DFT results

We ran LAK on r2SCAN geometries on a Zn atom (bonded to 4 O; 2.89 Å from the defect) at interstitial H (charge -1; as H on metal; nearest metals Ga at 1.6 Å, Zn at 2.6 Å, Zn at 2.9 Å, Zn at 3.0 Å and Zn at 3.0 Å) in a-InGaZnO (In:Ga:Zn = 1:1:4) (remark: such values missed their lab check; a learned potential made the glass; usually not the lowest form at this charge) and found that its electric quadrupole interaction constant C_Q(⁶⁷Zn) is 15.0 MHz. We ran LAK on r2SCAN geometries on a Zn atom (bonded to 4 O at 1.97 to 2.02 Å) in a-InGaZnO<sub>4</sub> at a low density of 5.53 g/cm³ (defect-free, melt-quenched sample 8) (remark: such values missed their lab check; a learned potential made the glass) and found that its electric quadrupole interaction constant C_Q(⁶⁷Zn) is -18.4 MHz. We ran LAK on r2SCAN geometries on a Zn atom (with a share of the trapped electrons; neighbours O at 1.98 and 2.07 Å; nearest metal Zn at 2.41 Å; 2.55 Å from the defect) at an O vacancy holding one H (charge -1; as H on metal; the missing O was bonded to 2 In and 2 Zn; nearest metals In at 2.2 Å, In at 2.2 Å, Zn at 2.5 Å, Zn at 2.9 Å and Zn at 3.0 Å) in a-InGaZnO (In:Ga:Zn = 2:1:2) (remark: such values missed their lab check; a learned potential made the glass; it may ionize in a larger cell; metals trap two of the electrons, and in HSE06 such forms are almost never as stable as charge +1; includes a lasting rearrangement of the glass) and found that its electric quadrupole interaction constant C_Q(⁶⁷Zn) is 36.2 MHz and its η<sub>Q</sub> is 0.52. We ran LAK on r2SCAN geometries on a Zn atom (bonded to 4 O; 3.44 Å from the defect) at an O vacancy (charge 0; the missing O was bonded to 1 Ga and 3 Zn; nearest metals Ga at 1.6 Å, Zn at 1.6 Å, Zn at 1.9 Å, Zn at 2.5 Å and Zn at 3.3 Å) in a-InGaZnO (In:Ga:Zn = 1:3:6) (remark: such values missed their lab check; a learned potential made the glass) and found that its electric quadrupole interaction constant C_Q(⁶⁷Zn) is 48.7 MHz. We ran HSE06 on r2SCAN geometries on a Zn atom (bonded to 5 O; 3.49 Å from the defect) at interstitial H (charge +1; as a hydroxyl; nearest metals Zn at 2.3 Å, In at 2.6 Å, In at 2.7 Å, In at 2.8 Å and In at 2.9 Å) in a-InGaZnO (In:Ga:Zn = 5:1:3) (remark: such values missed their lab check; a learned potential made the glass) and found that its electric quadrupole interaction constant C_Q(⁶⁷Zn) is -10.9 MHz. When a Zn atom (bonded to 4 O; 2.60 Å from the defect) at interstitial H (charge -1; as a hydroxyl; nearest metals Zn at 2.5 Å, Zn at 2.5 Å, Zn at 2.6 Å, Zn at 2.6 Å and In at 2.7 Å) in amorphous In-Zn oxide (In:Zn = 1:2) is calculated with HSE06 on r2SCAN geometries (remark: such values missed their lab check; a learned potential made the glass; it may ionize in a larger cell; metals trap two of the electrons, and in HSE06 such forms are almost never as stable as charge +1), the electric quadrupole interaction constant C_Q(⁶⁷Zn) is 35.7 MHz. We ran DFT (r2SCAN) on a Zn atom (neighbours O at 1.88, 1.95, 2.01 and 2.28 Å; nearest metal Ga at 2.87 Å; 2.53 Å from the defect) at an O vacancy (charge +2; the missing O was bonded to 2 In, 1 Ga and 1 Zn; nearest metals Zn at 2.5 Å, In at 2.8 Å, Ga at 2.8 Å, In at 3.3 Å and In at 3.5 Å) in a-InGaZnO (In:Ga:Zn = 3:2:1) (remark: such values missed their lab check; a learned potential made the glass; includes a lasting rearrangement of the glass) and found that its electric quadrupole interaction constant C_Q(⁶⁷Zn) is 35.8 MHz and its η<sub>Q</sub> is 0.50. We ran HSE06 on r2SCAN geometries on a Zn atom (bonded to 4 O; 3.49 Å from the defect) at an O vacancy holding one H (charge +1; as H on metal; the missing O was bonded to 1 In, 1 Ga and 2 Zn; nearest metals Ga at 1.7 Å, Zn at 2.1 Å, In at 2.5 Å, Zn at 2.8 Å and Zn at 3.5 Å) in amorphous In-Ga-Zn oxide (In:Ga:Zn = 4:2:3) (remark: such values missed their lab check; a learned potential made the glass) and found that its electric quadrupole interaction constant C_Q(⁶⁷Zn) is 5.1 MHz. We ran r2SCAN with semicore states on a Zn atom (bonded to 4 O at 1.96 to 2.10 Å) in a-InGaZnO (In:Ga:Zn = 3:1:2) (defect-free, melt-quenched sample 4) (remark: such values missed their lab check; a learned potential made the glass) and found that its electric quadrupole interaction constant C_Q(⁶⁷Zn) is -23.9 MHz. When a Zn atom (bonded to 4 O; 3.94 Å from the defect) at interstitial H (charge -1; as a hydroxyl; nearest metals Zn at 2.6 Å, In at 2.6 Å, In at 2.7 Å, Ga at 3.0 Å and Ga at 3.1 Å) in a-InGaZnO (In:Ga:Zn = 1:3:2) is calculated with HSE06 on r2SCAN geometries (remark: such values missed their lab check; a learned potential made the glass; metals trap two of the electrons, and in HSE06 such forms are almost never as stable as charge +1), the electric quadrupole interaction constant C_Q(⁶⁷Zn) is 24.6 MHz. When a Zn atom (bonded to 4 O; 2.60 Å from the defect) at interstitial H (charge +1; as a hydroxyl; nearest metals Ga at 2.3 Å, Zn at 2.4 Å, Zn at 2.5 Å, Zn at 2.6 Å and In at 3.1 Å) in a-InGaZnO (In:Ga:Zn = 1:1:2) is calculated with HSE06 on r2SCAN geometries (remark: such values missed their lab check; a learned potential made the glass), the electric quadrupole interaction constant C_Q(⁶⁷Zn) is 31.1 MHz. When a Zn atom (bonded to 4 O at 1.92 to 2.16 Å) in amorphous In-Ga-Zn oxide (In:Ga:Zn = 2:1:1) (defect-free, quenched sample 2) is calculated with LAK on r2SCAN geometries (remark: such values missed their lab check; a learned potential made the glass; the sign means little, as η is near 1), the electric quadrupole interaction constant C_Q(⁶⁷Zn) is -26.6 MHz.